Relaxed structures from a DFT study of interstitial B at the Si core of the basal 90° Shockley partial in SiC (P63mc)

They can include metastable forms and reference structures, such as a clean host or a free molecule. Learned potentials proposed many of the starting structures, and made any amorphous part.

The defect in the dipole's cell (BC448Si448, net moment 1 μB), relaxed in r2SCAN:
897
Lattice="19.5527 -20.1928 -1.5565 17.7566 20.1928 1.5522 0 0 12.3107" pbc="T T T"
C 8.894 -5.505 -0.069
C 17.575 -17.971 -0.021
Si 19.367 -17.344 -0.015
C 19.451 -15.451 -0.017
Si 15.931 -14.804 -0.019
Si 21.24 -14.823 -0.016
C 15.966 -12.913 -0.018
C 21.282 -12.92 -0.017
Si 14.202 -12.283 -0.022
Si 19.51 -12.289 -0.017
Si 24.853 -12.307 -0.023
C 14.204 -10.409 -0.021
C 19.522 -10.396 -0.016
C 24.869 -10.393 -0.016
Si 12.429 -9.796 -0.024
Si 17.743 -9.769 -0.017
Si 28.436 -9.763 -0.018
Si 23.089 -9.747 -0.014
C 12.414 -7.921 -0.027
C 17.725 -7.875 -0.015
C 23.089 -7.831 -0.01
C 28.45 -7.833 -0.01
Si 8.886 -7.354 -0.043
Si 14.174 -7.287 -0.018
Si 19.495 -7.239 -0.011
Si 24.874 -7.181 -0.009
Si 30.251 -7.228 -0.01
C 14.134 -5.41 -0.012
C 19.443 -5.349 -0.007
C 24.858 -5.256 -0.004
C 30.292 -5.327 -0.005
Si 10.648 -4.889 -0.024
Si 5.414 -4.812 -0.027
Si 15.878 -4.751 -0.007
Si 21.209 -4.699 -0.006
Si 32.11 -4.715 -0.007
Si 26.656 -4.578 0.003
C 10.656 -3.058 -0.012
C 5.496 -2.926 -0.024
C 15.775 -2.86 0.002
C 21.089 -2.805 -0.004
C 32.213 -2.815 -0.005
C 26.66 -2.567 0.018
Si 13.99 -2.257 0.002
Si 3.797 -2.238 0.006
Si 19.265 -2.195 0
Si 30.442 -2.159 -0.009
Si 24.678 -2.064 -0.003
C 13.781 -0.369 0.027
C 19.039 -0.311 0.005
C 30.708 -0.27 -0.016
C 36.015 -0.309 -0.008
C 24.249 -0.216 -0.006
C 4.059 -0.345 0.067
Si 5.935 0.244 0.119
Si 11.989 0.226 0.069
B 26.908 0.031 1.247
Si 9.405 0.203 1.198
C 8.076 -3.028 1.358
C 8.964 2.094 1.41
C 20.232 -17.981 1.528
C 22.117 -15.465 1.524
C 16.802 -15.437 1.519
Si 18.581 -14.81 1.521
Si 23.918 -14.849 1.518
C 13.322 -12.89 1.517
C 18.622 -12.914 1.521
C 23.953 -12.936 1.518
Si 16.854 -12.285 1.519
Si 22.178 -12.293 1.521
C 11.549 -10.417 1.514
C 16.86 -10.401 1.52
C 22.194 -10.39 1.523
C 27.541 -10.408 1.52
Si 9.774 -9.809 1.51
Si 15.085 -9.781 1.519
Si 20.411 -9.76 1.524
Si 25.763 -9.75 1.523
C 9.768 -7.944 1.502
C 15.066 -7.897 1.519
C 20.398 -7.858 1.527
C 25.768 -7.824 1.529
Si 11.533 -7.328 1.518
Si 16.828 -7.259 1.525
Si 22.175 -7.217 1.53
Si 27.554 -7.181 1.528
C 6.261 -5.455 1.509
C 11.513 -5.467 1.524
C 16.777 -5.373 1.53
C 22.132 -5.32 1.532
C 27.564 -5.248 1.538
Si 8.034 -4.877 1.451
Si 13.246 -4.79 1.526
Si 18.532 -4.725 1.533
Si 23.908 -4.659 1.531
Si 29.402 -4.669 1.533
C 2.897 -2.871 1.537
C 13.17 -2.899 1.54
C 18.415 -2.833 1.539
C 23.8 -2.76 1.525
C 29.477 -2.768 1.537
Si 6.378 -2.358 1.521
Si 11.398 -2.313 1.523
Si 16.61 -2.218 1.544
Si 21.943 -2.165 1.535
Si 33.145 -2.186 1.536
C 1.351 -0.318 1.547
C 21.665 -0.288 1.544
C 33.384 -0.294 1.518
Si 19.874 0.33 1.546
Si 35.174 0.329 1.529
Si 29.916 0.381 1.536
C 3.353 2.195 1.546
C 14.374 2.175 1.549
C 19.708 2.223 1.544
C 24.919 2.334 1.537
C 30.053 2.278 1.527
Si 5.181 2.797 1.54
Si 10.748 2.755 1.513
Si 16.145 2.82 1.545
Si 21.448 2.871 1.544
Si 26.667 2.929 1.545
Si 31.84 2.88 1.529
C 5.246 4.699 1.532
C 10.684 4.658 1.528
C 16.061 4.711 1.54
C 21.383 4.756 1.54
C 26.661 4.807 1.537
C 31.911 4.768 1.53
Si 7.054 5.309 1.505
Si 12.466 5.313 1.537
Si 17.83 5.356 1.539
Si 23.132 5.416 1.544
Si 28.417 5.438 1.524
C 7.076 7.231 1.524
C 12.442 7.223 1.538
C 17.794 7.251 1.538
C 23.11 7.292 1.537
C 28.421 7.308 1.526
Si 10.654 7.851 1.535
Si 16.011 7.867 1.539
Si 21.336 7.893 1.536
Si 26.649 7.913 1.529
C 10.66 9.768 1.54
C 16.008 9.761 1.54
C 21.328 9.769 1.535
C 26.645 9.775 1.525
Si 14.232 10.395 1.541
Si 19.558 10.397 1.537
Si 24.869 10.384 1.529
C 14.259 12.301 1.545
C 19.575 12.287 1.539
C 24.869 12.251 1.527
Si 16.047 12.924 1.544
Si 21.351 12.899 1.536
C 16.107 14.818 1.547
C 21.395 14.781 1.538
Si 17.902 15.447 1.546
Si 27.669 -2.137 1.641
C 11.154 -0.423 1.589
C 16.384 -0.333 1.562
Si 3.156 0.303 1.563
Si 14.564 0.282 1.583
Si 25.032 0.455 1.557
C 18.017 17.343 1.552
Si 16.269 17.988 1.552
C 6.748 -0.522 1.755
C 28.185 -0.293 1.943
C 8.279 -0.528 2.469
Si 8.812 -2.358 2.902
Si 8.886 -7.34 3.036
C 8.883 -5.48 3.013
Si 10.622 -4.833 3.044
C 30.814 -0.241 3.037
Si 7.939 2.719 2.969
C 7.951 4.642 3.023
C 17.575 -17.967 3.058
Si 19.365 -17.342 3.064
C 19.45 -15.449 3.061
Si 15.948 -14.785 3.059
Si 21.239 -14.822 3.061
C 15.976 -12.9 3.06
C 21.282 -12.919 3.06
Si 14.206 -12.283 3.058
Si 19.51 -12.288 3.061
Si 24.854 -12.309 3.055
C 14.207 -10.409 3.058
C 19.522 -10.396 3.063
C 24.869 -10.396 3.061
Si 12.432 -9.8 3.053
Si 17.743 -9.769 3.062
Si 23.086 -9.754 3.064
Si 28.435 -9.76 3.061
C 12.421 -7.931 3.051
C 17.724 -7.876 3.064
C 23.079 -7.843 3.068
C 28.447 -7.827 3.069
Si 14.176 -7.288 3.057
Si 19.493 -7.241 3.067
Si 24.86 -7.197 3.069
Si 30.243 -7.212 3.075
C 14.137 -5.41 3.061
C 19.442 -5.351 3.072
C 24.832 -5.288 3.073
C 30.274 -5.294 3.086
Si 5.415 -4.817 3.059
Si 15.878 -4.749 3.07
Si 21.207 -4.704 3.074
Si 32.1 -4.702 3.075
Si 26.619 -4.629 3.08
C 5.502 -2.939 3.068
C 10.579 -2.939 3.053
C 15.773 -2.856 3.08
C 21.088 -2.811 3.078
C 32.194 -2.806 3.081
C 26.552 -2.709 3.081
Si 13.981 -2.25 3.085
Si 3.792 -2.247 3.076
Si 19.265 -2.197 3.079
Si 24.652 -2.12 3.07
Si 30.422 -2.107 3.081
C 13.695 -0.369 3.14
C 3.976 -0.349 3.107
C 19.036 -0.314 3.083
C 24.27 -0.257 3.087
C 36.018 -0.306 3.076
Si 5.768 0.241 3.143
Si 0.513 0.32 3.091
Si 17.238 0.31 3.09
Si 22.484 0.355 3.087
Si 32.567 0.355 3.057
C 6.067 2.132 3.064
C 11.657 2.118 3.084
C 17.059 2.203 3.083
C 22.336 2.248 3.081
C 32.704 2.249 3.064
C 27.532 2.352 3.125
Si 2.486 2.831 3.088
Si 13.447 2.78 3.088
Si 18.811 2.844 3.08
Si 24.063 2.916 3.085
Si 34.481 2.866 3.068
Si 29.272 2.99 3.075
C 13.372 4.679 3.078
C 18.73 4.732 3.077
C 24.022 4.792 3.078
C 29.294 4.842 3.065
Si 9.756 5.277 3.062
Si 15.151 5.333 3.079
Si 20.489 5.378 3.076
Si 25.777 5.434 3.069
Si 31.064 5.428 3.069
C 9.756 7.206 3.072
C 15.12 7.236 3.078
C 20.457 7.266 3.074
C 25.766 7.304 3.066
Si 7.977 7.863 3.067
Si 13.332 7.855 3.079
Si 18.679 7.879 3.076
Si 23.991 7.906 3.07
Si 29.307 7.911 3.066
C 13.335 9.76 3.081
C 18.672 9.765 3.076
C 23.985 9.772 3.069
Si 11.558 10.409 3.082
Si 16.9 10.396 3.078
Si 22.212 10.392 3.073
C 11.58 12.328 3.09
C 16.924 12.294 3.081
C 22.22 12.272 3.074
Si 13.377 12.939 3.086
Si 18.705 12.917 3.079
Si 23.994 12.87 3.066
C 13.43 14.838 3.091
C 18.762 14.806 3.083
Si 20.546 15.427 3.08
Si 15.238 15.459 3.088
C 15.351 17.356 3.092
Si 18.921 17.978 3.092
Si 11.818 0.217 3.185
Si 27.896 0.557 3.559
Si 8.341 0.213 4.29
Si 8.025 -4.868 4.55
C 8.062 -3.007 4.492
Si 29.998 0.541 4.524
C 8.793 2.081 4.5
C 20.228 -17.979 4.603
Si 22.035 -17.359 4.607
C 22.116 -15.463 4.6
C 16.802 -15.438 4.599
Si 18.581 -14.811 4.602
Si 23.917 -14.848 4.593
C 13.32 -12.895 4.596
C 18.622 -12.915 4.601
C 23.953 -12.936 4.594
Si 16.855 -12.285 4.601
Si 22.177 -12.294 4.599
C 11.549 -10.414 4.592
C 16.86 -10.401 4.602
C 22.192 -10.393 4.603
C 27.54 -10.408 4.597
Si 9.774 -9.808 4.584
Si 15.084 -9.78 4.598
Si 20.41 -9.761 4.603
Si 25.762 -9.751 4.602
C 9.768 -7.945 4.574
C 15.065 -7.895 4.599
C 20.396 -7.86 4.606
C 25.765 -7.827 4.608
Si 11.532 -7.325 4.581
Si 16.827 -7.259 4.603
Si 22.172 -7.221 4.608
Si 27.55 -7.18 4.612
C 6.262 -5.461 4.591
C 11.512 -5.461 4.577
C 16.777 -5.373 4.608
C 22.128 -5.325 4.614
C 27.543 -5.249 4.623
Si 13.252 -4.801 4.6
Si 18.532 -4.726 4.612
Si 23.905 -4.67 4.619
Si 29.348 -4.607 4.61
C 2.901 -2.865 4.617
C 13.185 -2.921 4.612
C 18.415 -2.834 4.619
C 23.801 -2.77 4.626
C 29.345 -2.629 4.609
Si 11.418 -2.366 4.623
Si 6.381 -2.299 4.604
Si 16.613 -2.218 4.619
Si 21.942 -2.168 4.622
Si 33.146 -2.18 4.607
C 1.366 -0.317 4.64
C 16.398 -0.333 4.627
C 21.657 -0.292 4.622
C 33.381 -0.288 4.604
Si 14.589 0.284 4.641
Si 19.868 0.329 4.623
Si 35.171 0.333 4.613
Si 25.058 0.39 4.622
C 3.366 2.19 4.631
C 14.389 2.178 4.622
C 19.705 2.222 4.619
C 24.941 2.289 4.621
C 30.149 2.396 4.609
Si 10.679 2.683 4.596
Si 5.2 2.783 4.624
Si 16.151 2.823 4.62
Si 21.447 2.869 4.615
Si 31.896 2.935 4.609
Si 26.652 2.986 4.627
C 10.651 4.617 4.607
C 5.253 4.689 4.612
C 16.064 4.713 4.617
C 21.382 4.755 4.612
C 26.65 4.841 4.615
C 31.94 4.806 4.608
Si 7.061 5.295 4.585
Si 12.448 5.293 4.614
Si 17.831 5.357 4.616
Si 23.131 5.416 4.607
Si 28.418 5.445 4.61
C 7.079 7.223 4.601
C 12.433 7.212 4.615
C 17.795 7.252 4.615
C 23.11 7.292 4.606
C 28.422 7.313 4.608
Si 10.651 7.851 4.612
Si 16.011 7.868 4.616
Si 21.335 7.893 4.611
Si 26.647 7.914 4.603
C 10.658 9.768 4.617
C 16.009 9.762 4.617
C 21.328 9.769 4.612
C 26.643 9.774 4.6
Si 14.233 10.398 4.618
Si 19.558 10.397 4.615
Si 24.87 10.388 4.605
C 14.26 12.303 4.622
C 19.575 12.286 4.617
C 24.87 12.257 4.603
Si 16.048 12.925 4.621
Si 21.35 12.899 4.614
C 16.109 14.818 4.624
C 21.395 14.78 4.616
Si 17.903 15.448 4.623
C 18.019 17.346 4.63
Si 16.271 17.99 4.63
Si 27.37 -2.068 4.659
C 6.596 -0.402 4.684
Si 3.184 0.298 4.664
C 11.024 -0.537 4.833
C 26.814 -0.248 4.767
C 9.484 -0.556 5.509
Si 8.978 -2.388 5.966
C 17.575 -17.971 6.139
Si 19.367 -17.345 6.144
C 19.451 -15.451 6.141
Si 15.932 -14.803 6.136
Si 21.24 -14.824 6.141
C 15.966 -12.912 6.137
C 21.282 -12.92 6.14
Si 14.201 -12.285 6.136
Si 19.51 -12.289 6.14
Si 24.853 -12.308 6.133
C 14.204 -10.409 6.136
C 19.522 -10.397 6.142
C 24.867 -10.395 6.14
Si 12.429 -9.794 6.131
Si 17.743 -9.769 6.141
Si 23.086 -9.753 6.142
Si 28.436 -9.762 6.138
C 12.414 -7.92 6.128
C 17.724 -7.876 6.143
C 23.08 -7.842 6.147
C 28.448 -7.832 6.146
Si 8.886 -7.354 6.111
Si 14.174 -7.287 6.138
Si 19.493 -7.241 6.146
Si 24.862 -7.195 6.15
Si 30.243 -7.213 6.136
C 8.894 -5.504 6.086
C 14.134 -5.409 6.143
C 30.274 -5.296 6.131
Si 10.649 -4.889 6.131
Si 5.414 -4.811 6.128
Si 15.878 -4.751 6.148
Si 32.097 -4.699 6.14
C 10.656 -3.058 6.143
C 5.497 -2.925 6.132
C 32.186 -2.797 6.135
Si 30.403 -2.112 6.126
C 30.712 -0.228 6.092
Si 32.527 0.361 6.125
C 11.684 2.119 6.14
C 32.704 2.25 6.147
Si 7.95 2.723 6.087
Si 24.045 2.941 6.141
C 7.955 4.645 6.122
C 24.014 4.813 6.138
Si 9.756 5.281 6.142
Si 31.058 5.42 6.147
Si 25.766 5.459 6.144
C 9.757 7.208 6.149
C 20.457 7.267 6.15
C 25.761 7.322 6.143
Si 7.977 7.863 6.144
Si 23.987 7.913 6.143
Si 29.307 7.915 6.146
C 23.982 9.778 6.144
Si 22.21 10.395 6.15
Si 23.994 12.867 6.145
C 19.441 -5.351 6.151
C 24.836 -5.285 6.16
Si 21.207 -4.703 6.155
Si 26.626 -4.622 6.182
C 15.776 -2.86 6.158
C 21.087 -2.81 6.163
C 26.567 -2.698 6.232
Si 13.99 -2.257 6.158
Si 3.797 -2.237 6.162
Si 19.264 -2.196 6.16
Si 24.646 -2.106 6.187
C 13.781 -0.369 6.183
C 4.059 -0.345 6.224
C 19.034 -0.313 6.167
C 36.014 -0.307 6.151
C 24.242 -0.247 6.165
Si 11.989 0.226 6.224
Si 0.502 0.321 6.166
Si 17.227 0.31 6.172
Si 22.482 0.357 6.16
C 6.097 2.141 6.18
C 17.055 2.203 6.162
C 22.328 2.252 6.15
C 27.495 2.38 6.171
Si 13.459 2.792 6.152
Si 18.809 2.843 6.158
Si 34.482 2.864 6.152
Si 29.261 2.951 6.15
C 13.377 4.685 6.153
C 18.73 4.731 6.154
C 29.286 4.821 6.151
Si 15.154 5.336 6.154
Si 20.488 5.378 6.151
C 15.121 7.237 6.154
Si 13.332 7.855 6.153
Si 18.678 7.879 6.153
C 13.335 9.759 6.155
C 18.672 9.766 6.154
Si 11.558 10.409 6.156
Si 16.9 10.396 6.156
C 11.581 12.326 6.161
C 16.925 12.294 6.158
C 22.22 12.273 6.151
Si 13.377 12.941 6.161
Si 18.705 12.918 6.157
C 13.43 14.84 6.164
C 18.763 14.807 6.16
Si 20.547 15.43 6.158
Si 15.238 15.46 6.163
C 15.351 17.358 6.166
Si 18.924 17.979 6.172
Si 5.935 0.244 6.274
Si 27.165 0.562 6.409
Si 9.405 0.203 7.353
C 8.076 -3.028 7.514
Si 8.034 -4.877 7.607
Si 25.104 0.558 7.646
C 8.964 2.094 7.565
C 20.23 -17.982 7.685
C 22.117 -15.466 7.681
C 16.796 -15.444 7.675
Si 18.576 -14.814 7.678
Si 23.917 -14.85 7.674
C 13.318 -12.901 7.673
C 18.619 -12.917 7.678
C 23.953 -12.937 7.674
Si 16.85 -12.291 7.677
Si 22.178 -12.293 7.679
C 11.549 -10.414 7.67
C 16.859 -10.405 7.678
C 22.194 -10.391 7.682
C 27.542 -10.409 7.676
Si 9.773 -9.808 7.667
Si 15.084 -9.783 7.675
Si 20.411 -9.76 7.681
Si 25.764 -9.751 7.68
C 9.767 -7.944 7.658
C 15.066 -7.899 7.676
C 20.398 -7.859 7.685
C 25.77 -7.827 7.686
Si 11.532 -7.328 7.674
Si 16.827 -7.26 7.681
Si 22.175 -7.218 7.686
Si 27.557 -7.185 7.691
C 6.261 -5.455 7.665
C 11.513 -5.467 7.679
C 16.776 -5.374 7.687
C 22.131 -5.322 7.693
C 27.57 -5.261 7.702
Si 13.245 -4.79 7.681
Si 18.531 -4.726 7.691
Si 23.907 -4.66 7.701
Si 29.403 -4.668 7.687
C 2.897 -2.871 7.692
C 13.17 -2.899 7.695
C 18.413 -2.833 7.698
C 23.798 -2.762 7.721
C 29.48 -2.771 7.685
Si 6.378 -2.358 7.677
Si 11.398 -2.313 7.678
Si 16.61 -2.218 7.7
Si 21.946 -2.165 7.705
Si 33.141 -2.186 7.676
Si 27.687 -2.092 7.699
C 11.154 -0.423 7.745
C 1.349 -0.318 7.704
C 16.383 -0.333 7.719
C 21.674 -0.286 7.705
C 33.363 -0.292 7.67
C 28.202 -0.249 7.653
Si 3.155 0.303 7.72
Si 14.564 0.282 7.74
Si 19.878 0.332 7.704
Si 35.164 0.33 7.685
Si 29.94 0.385 7.659
C 3.352 2.195 7.703
C 14.375 2.176 7.704
C 19.705 2.224 7.695
C 30.076 2.274 7.683
C 24.884 2.413 7.696
Si 5.18 2.797 7.696
Si 10.748 2.755 7.668
Si 16.145 2.821 7.701
Si 21.444 2.873 7.688
Si 31.85 2.883 7.684
Si 26.626 3.034 7.689
C 5.246 4.699 7.687
C 10.684 4.658 7.683
C 16.061 4.711 7.695
C 21.381 4.759 7.688
C 31.914 4.768 7.686
C 26.646 4.877 7.688
Si 7.054 5.308 7.661
Si 12.466 5.313 7.692
Si 17.831 5.356 7.694
Si 23.126 5.43 7.678
Si 28.417 5.453 7.686
C 7.076 7.231 7.679
C 12.442 7.223 7.693
C 17.795 7.251 7.693
C 23.108 7.303 7.681
C 28.422 7.319 7.686
Si 10.653 7.85 7.69
Si 16.011 7.867 7.694
Si 21.333 7.897 7.687
Si 26.647 7.923 7.681
C 10.659 9.767 7.693
C 16.009 9.761 7.695
C 21.326 9.772 7.689
C 26.645 9.782 7.678
Si 14.232 10.396 7.695
Si 19.557 10.399 7.692
Si 24.867 10.387 7.683
C 14.26 12.301 7.697
C 19.575 12.288 7.695
C 24.868 12.254 7.682
Si 16.048 12.925 7.697
Si 21.35 12.901 7.691
C 16.108 14.818 7.7
C 21.395 14.782 7.693
Si 17.902 15.448 7.7
C 18.017 17.344 7.706
Si 16.27 17.99 7.704
C 6.748 -0.522 7.91
C 8.279 -0.528 8.624
Si 8.812 -2.358 9.057
Si 27.391 0.514 9.137
Si 7.939 2.719 9.124
C 17.567 -17.973 9.216
Si 19.361 -17.345 9.22
C 19.447 -15.452 9.217
Si 15.929 -14.807 9.214
Si 21.237 -14.823 9.217
C 15.966 -12.916 9.215
C 21.28 -12.92 9.217
Si 14.201 -12.289 9.213
Si 19.508 -12.29 9.217
Si 24.855 -12.309 9.211
C 14.205 -10.414 9.213
C 19.522 -10.396 9.219
C 24.87 -10.395 9.218
Si 12.432 -9.8 9.21
Si 17.742 -9.771 9.218
Si 28.436 -9.763 9.217
Si 23.09 -9.749 9.22
C 12.42 -7.931 9.207
C 17.724 -7.877 9.22
C 23.088 -7.834 9.224
C 28.451 -7.834 9.226
Si 8.886 -7.341 9.192
Si 14.176 -7.288 9.213
Si 19.494 -7.24 9.223
Si 24.873 -7.184 9.225
Si 30.251 -7.228 9.221
C 8.882 -5.48 9.169
C 14.136 -5.411 9.216
C 19.442 -5.35 9.229
C 24.858 -5.264 9.232
C 30.293 -5.327 9.224
Si 5.415 -4.817 9.215
Si 10.622 -4.834 9.2
Si 15.877 -4.749 9.225
Si 21.208 -4.7 9.232
Si 32.112 -4.717 9.222
Si 26.655 -4.587 9.234
C 5.502 -2.94 9.224
C 10.579 -2.939 9.208
C 15.771 -2.856 9.235
C 21.086 -2.808 9.239
C 32.221 -2.821 9.221
C 26.653 -2.613 9.244
Si 13.98 -2.25 9.24
Si 3.791 -2.248 9.232
Si 19.265 -2.196 9.237
Si 30.457 -2.157 9.218
Si 24.705 -2.075 9.236
C 19.039 -0.312 9.239
C 30.763 -0.272 9.196
C 36.009 -0.308 9.231
C 24.349 -0.209 9.22
Si 0.508 0.319 9.247
Si 17.239 0.311 9.246
Si 32.538 0.344 9.213
Si 22.519 0.372 9.228
C 6.067 2.132 9.219
C 11.657 2.118 9.239
C 17.061 2.204 9.238
C 32.692 2.236 9.222
C 22.32 2.262 9.228
C 27.475 2.383 9.21
Si 2.485 2.83 9.245
Si 13.447 2.78 9.243
Si 18.814 2.846 9.235
Si 29.244 2.938 9.217
Si 34.472 2.859 9.227
Si 24.012 2.993 9.219
C 7.951 4.642 9.178
C 13.372 4.679 9.233
C 18.733 4.733 9.232
C 29.283 4.811 9.222
C 24.002 4.85 9.222
Si 9.756 5.277 9.217
Si 15.152 5.333 9.235
Si 20.492 5.38 9.23
Si 31.053 5.411 9.224
Si 25.758 5.481 9.218
C 9.757 7.206 9.227
C 15.12 7.236 9.233
C 20.459 7.268 9.229
C 25.759 7.337 9.22
Si 7.977 7.863 9.222
Si 13.333 7.855 9.233
Si 18.68 7.88 9.231
Si 23.983 7.917 9.224
Si 29.308 7.916 9.224
C 13.335 9.76 9.234
C 18.672 9.766 9.231
C 23.98 9.78 9.224
Si 11.558 10.409 9.231
Si 16.9 10.397 9.233
Si 22.209 10.397 9.228
C 11.58 12.327 9.232
C 16.924 12.294 9.236
C 22.219 12.275 9.229
Si 13.377 12.94 9.234
Si 18.704 12.918 9.235
Si 23.993 12.87 9.221
C 13.43 14.838 9.233
C 18.762 14.807 9.237
Si 20.546 15.428 9.235
Si 15.237 15.46 9.237
C 15.349 17.358 9.238
Si 18.92 17.978 9.246
C 13.694 -0.369 9.295
C 3.976 -0.349 9.262
Si 5.768 0.241 9.298
Si 11.817 0.217 9.341
Si 8.341 0.213 10.445
C 8.062 -3.007 10.647
C 28.211 -0.239 10.621
Si 23.917 -14.848 10.748
C 23.953 -12.935 10.749
C 11.549 -10.417 10.748
Si 9.774 -9.81 10.742
C 9.768 -7.947 10.731
Si 11.531 -7.326 10.737
C 6.262 -5.462 10.747
C 11.511 -5.461 10.732
Si 8.025 -4.868 10.705
Si 29.942 0.378 10.729
C 8.793 2.081 10.655
C 30.073 2.266 10.749
Si 26.607 3.046 10.732
C 26.641 4.884 10.748
Si 7.061 5.295 10.74
C 20.228 -17.98 10.757
Si 22.035 -17.359 10.761
C 22.116 -15.464 10.754
C 16.794 -15.445 10.753
Si 18.576 -14.815 10.756
C 13.318 -12.903 10.751
C 18.618 -12.917 10.756
Si 16.85 -12.291 10.754
Si 22.178 -12.292 10.754
C 16.859 -10.405 10.755
C 22.195 -10.388 10.758
C 27.541 -10.409 10.753
Si 15.084 -9.781 10.752
Si 20.412 -9.758 10.758
Si 25.765 -9.748 10.757
C 15.065 -7.896 10.753
C 20.402 -7.856 10.761
C 25.772 -7.821 10.763
Si 16.827 -7.259 10.758
Si 22.18 -7.213 10.763
Si 27.557 -7.177 10.765
C 16.776 -5.373 10.763
C 22.14 -5.314 10.768
C 27.571 -5.238 10.773
Si 13.251 -4.801 10.756
Si 18.53 -4.726 10.767
Si 29.409 -4.672 10.765
Si 23.92 -4.647 10.767
C 2.899 -2.865 10.772
C 13.184 -2.921 10.767
C 18.412 -2.833 10.773
C 29.492 -2.776 10.762
C 23.827 -2.746 10.769
Si 11.418 -2.366 10.778
Si 6.381 -2.299 10.76
Si 16.611 -2.218 10.774
Si 21.956 -2.159 10.77
Si 33.15 -2.192 10.764
Si 27.71 -2.065 10.762
C 6.596 -0.402 10.839
C 1.365 -0.319 10.794
C 16.398 -0.333 10.782
C 21.681 -0.281 10.765
C 33.36 -0.297 10.763
Si 3.183 0.298 10.819
Si 14.59 0.285 10.796
Si 19.88 0.333 10.773
Si 35.159 0.328 10.769
Si 25.047 0.582 10.782
C 3.367 2.189 10.786
C 14.391 2.178 10.777
C 19.706 2.225 10.775
C 24.86 2.436 10.753
Si 10.679 2.683 10.752
Si 5.2 2.783 10.779
Si 16.153 2.824 10.776
Si 21.446 2.875 10.774
Si 31.844 2.878 10.758
C 10.651 4.618 10.763
C 5.253 4.688 10.767
C 16.066 4.713 10.772
C 21.383 4.76 10.771
C 31.911 4.764 10.762
Si 12.449 5.293 10.769
Si 17.834 5.357 10.771
Si 23.128 5.431 10.771
Si 28.417 5.446 10.759
C 7.079 7.223 10.757
C 12.434 7.212 10.77
C 17.797 7.252 10.77
C 23.109 7.302 10.768
C 28.424 7.314 10.761
Si 10.652 7.851 10.767
Si 16.012 7.868 10.771
Si 21.334 7.896 10.769
Si 26.647 7.916 10.763
C 10.66 9.768 10.77
C 16.009 9.762 10.772
C 21.326 9.772 10.767
C 26.643 9.776 10.759
Si 14.233 10.397 10.772
Si 19.557 10.398 10.771
Si 24.868 10.387 10.762
C 14.259 12.303 10.774
C 19.574 12.287 10.773
C 24.87 12.257 10.759
Si 16.047 12.925 10.775
Si 21.349 12.9 10.77
C 16.107 14.819 10.777
C 21.394 14.78 10.772
Si 17.902 15.449 10.777
C 18.016 17.346 10.784
Si 16.267 17.989 10.782
C 11.024 -0.537 10.989
C 9.483 -0.556 11.665
Si 27.131 0.625 11.772
Si 8.977 -2.388 12.122
C 27.473 2.403 12.242
Si 7.95 2.723 12.243
Si 0.503 0.32 12.319
Si 17.23 0.31 12.325
Si 32.52 0.344 12.303
Si 22.482 0.366 12.313
C 6.098 2.141 12.335
C 11.684 2.119 12.295
C 17.057 2.203 12.318
C 32.682 2.234 12.301
C 22.325 2.258 12.316
Si 13.46 2.792 12.307
Si 18.812 2.844 12.315
Si 29.238 2.928 12.282
Si 34.468 2.857 12.306
Si 24.035 2.961 12.317
C 7.955 4.645 12.278
C 13.377 4.685 12.308
C 18.732 4.731 12.311
C 24.013 4.824 12.317
C 29.283 4.804 12.295
Si 9.756 5.281 12.297
Si 15.155 5.336 12.309
Si 20.491 5.378 12.311
Si 25.774 5.443 12.312
Si 31.051 5.409 12.301
C 9.758 7.209 12.305
C 15.122 7.237 12.309
C 20.458 7.266 12.308
C 25.765 7.311 12.306
Si 7.978 7.863 12.299
Si 13.334 7.854 12.308
Si 18.679 7.879 12.31
Si 23.99 7.907 12.307
Si 29.307 7.912 12.301
C 13.337 9.758 12.31
C 18.672 9.765 12.31
C 23.984 9.773 12.303
Si 11.56 10.405 12.311
Si 16.899 10.396 12.311
Si 22.211 10.393 12.306
C 11.584 12.318 12.317
C 16.923 12.294 12.314
C 22.22 12.272 12.307
Si 13.379 12.935 12.316
Si 18.704 12.918 12.312
Si 23.994 12.867 12.301
C 13.435 14.833 12.319
C 18.761 14.808 12.315
Si 20.546 15.43 12.314
Si 15.24 15.457 12.318
C 15.354 17.355 12.322
Si 18.922 17.978 12.327
